DFT results

compound; space group; case; functional; PBEsol phonon thermal conductivity in the c direction at 300 K from the Boltzmann transport equation [W/m·K]; observed
alpha-Al2O3; R-3c; temperature: 300; DFT-PBEsol; 36.66; thermal conductivity 0.33 W/(cm K) (corundum, along c, 298 K)
BeZnSe2; R3m; temperature: 300; DFT-PBEsol; 19.24; -
chalcopyrite BeGeP2; -; temperature: 300; DFT-PBEsol; 58.10; -
BeSnP2; I-42d; temperature: 300; DFT-PBEsol; 29.13; -
La2Pb6Ca7Ge6Si3O34; P-6; temperature: 300; DFT-PBEsol; 1.05; -